Simulation summary

Ga4 O8 Si1 (space group C2/m), pressure: 1.5 GPa by r2SCAN → volume 10.4 Å3/atom